hexagonal BaCaReN₃ (barium calcium rhenium nitride) [P6₃/mmc] by r²SCAN shifted to the HSE06 gap => RI (long-wavelength limit) 2.26, optical permittivity ε_opt 5.11, 589 nm refractive index 2.35, birefringence in the long-wavelength limit 0.095, refractive-index anisotropy at 589 nm 0.089, Abbe number 19